Calculated properties

At the PBEsol ΔSCF on r2SCAN+rVV10 geometries level, an O atom (bonded to H and C; accepting an H bond from O, donating 2 H bonds to O) of intact adsorbed acetylacetone (enol) on hydroxylated (1̄11) surface of monoclinic HfO₂ (2.3 terminal OH/nm², 2.3 bridging OH/nm², 2.3 H₂O/nm²) (coverage 0.76 per nm²) (remark: its lab check passed, but had no case like this; at best metastable, as a reacted form is lower) shows an O 1s BE (vs. E_vac of the adsorbate-free surface, one-point calibration to experiment) of 539.10 eV and an O 1s BE shift from the substrate signal of 4.22 eV.
According to PBEsol ΔSCF on r2SCAN+rVV10 geometries, a surface O atom (bonded to H and Si, and to In of the adsorbate; donating an H bond to O; 0.3 Å below the adsorbate-free surface's top heavy atom) beside intact adsorbed InMe2Cl on α-cristobalite SiO₂(101) slab with single (Q3) silanols at a coverage of 4.9 nm⁻² (coverage 0.61 per nm²) (remark: its lab check passed, but had no case like this) has an O 1s BE (vs. E_vac of the adsorbate-free surface, one-point calibration to experiment) of 538.89 eV and an O 1s BE shift from the substrate signal of 0.95 eV.
At the r2SCAN ΔSCF on r2SCAN+rVV10 geometries level, a surface O atom (bonded to H and Al, and to Si of the adsorbate; accepting an H bond from O, donating an H bond to Cl; 0.2 Å above the adsorbate-free surface's top heavy atom) beside reacted SiMe3Cl (split into C3H9Si (on O) and Cl (on Al)) on α-Al₂O₃(11̄02) after hydroxylation, with 4.1 OH/nm² in terminal and 4.1 OH/nm² in bridging positions (coverage 0.82 per nm²) (remark: its lab check passed, but had no case like this; other products may be lower) shows an O 1s BE (vs. E_vac of the adsorbate-free surface, one-point calibration to experiment) of 537.90 eV, an O 1s BE shift from the substrate signal of 2.08 eV, an initial-state contribution to the O 1s core-level shift relative to the substrate peak of 1.71 eV and a relaxation contribution to the O 1s chemical shift with respect to the substrate peak of 0.37 eV.